DFT (r2SCAN) predicts that La₂Ir₃PtSi₄ (P4̄m2) has a bulk modulus B_0 of 173 GPa.

DFT (r2SCAN) gives Ba2AuGeSi2 (Fmmm) a formation enthalpy of -0.68 eV atom⁻¹.

DFT (r2SCAN) predicts that La2Pd3InGe4 (P-4m2) has a modulus of rigidity of 38.2 GPa, an E of 102 GPa, a transverse contraction ratio of 0.34, a theoretical density of 8.18 g cm⁻³, a bulk modulus B of 103 GPa and an A^U of 0.22.

DFT (r2SCAN) predicts that CaY₅Rh₆ (Immm) has an EFG tensor eigenvalue V_zz for Ca of -0.15 ×10²¹ V/m², a quadrupole asymmetry parameter for calcium of 0.25, an absolute value of eQV_zz/h at the calcium nucleus of 0.152 MHz and a highest Ca NQR frequency of 0.032 MHz.

r2SCAN+rVV10 predicts that LiSrPuCl₆ (P3̄1c) has a site-projected magnetic moment of Pu of 4.71 μ_B.

DFT (r2SCAN) predicts that Cs2TlLaF6 (P21/c) has a Cs 5p PDOS per atom integrated over occupied states of 5.9, a VBM-referenced center of mass of the occupied Cs 5p partial DOS of -6.25 eV, a Tl 6s PDOS per atom integrated over occupied states of 1.9, a VBM-referenced center of mass of the occupied Tl 6s partial DOS of -1.96 eV, a Tl 6p PDOS per atom integrated over occupied states of 0.4 and a VBM-referenced center of mass of the occupied Tl 6p partial DOS of -2.99 eV.

r2SCAN+rVV10 gives C₁₃H₂₃N₃O₃ (P1) an electron band mass of 7.80 m_0.

DFT (r2SCAN) predicts that LiLaPH (P4/nmm) has a NN La–H separation of 2.47 Å and a NN Li–P separation of 2.56 Å.

r2SCAN+rVV10 predicts that CsTlGeBr2Cl2 (I4mm) has a volume per atom of 32.9 Å³ per atom.

DFT (r2SCAN) predicts that double perovskite Ba₂DyNbO₆ has a valence-band separation E_v1 − E_v2 of 0.00 eV.

DFT (r2SCAN) gives MgNi₂Ga₂ (P4/mbm) a NN Ni–Ga separation of 2.43 Å and a NN Mg–Ga separation of 2.72 Å.

r2SCAN+rVV10 predicts that CsPbYBr₆ (P312) has an EFG tensor eigenvalue V_zz for Y of -1.07 ×10²¹ V/m², a quadrupole asymmetry parameter for yttrium of 0.00, an EFG tensor eigenvalue V_zz for Br of -9.41 ×10²¹ V/m², a quadrupole asymmetry parameter for bromine of 0.52, an absolute value of eQV_zz/h at the bromine nucleus of 70.2 MHz and a highest Br NQR frequency of 36.6 MHz.